DFT results

## Sr3(BO3)P in P6_3/mmc, N_O center
r2SCAN with HSE06 band edges results
remark: further charges may be stable
FWHM at 300 K of the luminescence from electron capture by a centre of charge 0: 0.58 eV

## Ga2TeS2 in Cc, S vacancy, site 4a at 0.19 0.09 0.61
r2SCAN+rVV10 with HSE06 band edges results
FWHM at 300 K of the luminescence from hole capture by a centre of charge -1: 0.38 eV

## K3B6O10Br in R3m, Br_i center
r2SCAN with HSE06 band edges results
FWHM at 300 K of the luminescence from electron capture by a centre of charge 0: 0.76 eV

## hafnium titanate (HfTiO4) in P-1, Ti_i center
r2SCAN with HSE06 band edges results
remark: further charges may be stable
FWHM at 300 K of the luminescence from hole capture by a centre of charge +3: 0.64 eV

## SnB2O3F2 in P31m, Be_B center
r2SCAN+rVV10 with HSE06 band edges results
remark: further charges may be stable
FWHM at 300 K of the luminescence from electron capture by a centre of charge 0: 0.76 eV

## wurtz-kesterite Ag2ZnSiS4, Si_Zn center
r2SCAN with HSE06 band edges results
remark: further charges may be stable
FWHM at 300 K of the luminescence from hole capture by a centre of charge +1: 0.52 eV

## AgK₂As₃Se₆ in P2₁/c, monoclinic, Ho-for-Ag substitution
r2SCAN+rVV10 with HSE06 band edges results
remark: further charges may be stable
FWHM at 300 K of the luminescence from electron capture by a centre of charge +2: 0.41 eV

## Zn2Ti3O8 in P4332, O vacancy, site 24e at 0.11 0.14 0.39
r2SCAN with HSE06 band edges results
remark: further charges may be stable
FWHM at 300 K of the luminescence from hole capture by a centre of charge 0: 0.66 eV